Simulation summary

## reaction AlH(CH3)2* → AlH(CH3)* + CH3* on Al-terminated γ-TiAl(110) precovered with 7.3 I per nm², 1.37 nm² cell
r2SCAN+rVV10//rev-vdW-DF2 results
remark: the same calculation in rev-vdW-DF2 missed its lab check on clean surfaces' barriers; the layer has a lower arrangement that the search missed; the barrier may be too high, as the path starts above the reactants' lowest state; the surface itself rearranges; counts from the reactant's rearranged layer; the top may be too high, as its layer is in a higher form than the reactant's; the search may have missed a lower arrangement of the layer; may include a further rebuilding of the surface; no saddle was found on the path; the slab's lower magnetic state isn't used; it binds differently on the clean surface; the clean surface's value is doubtful
difference in the proposed energy profile's maximum, precovered minus clean surface, with the gas phase as energy zero: 1.27 eV

## reaction IrCl(CO)3* → IrCl(CO)2* + CO* on Si-terminated IrSi(011) (axes b < a < c) precovered with 7.6 I per nm², 1.57 nm² cell
r2SCAN+rVV10//rev-vdW-DF2 results
remark: the same calculation in rev-vdW-DF2 missed its lab check on clean surfaces' barriers; no saddle was found on the path; it binds differently on the clean surface
difference in the proposed energy profile's maximum, precovered minus clean surface, with the gas phase as energy zero: 3.48 eV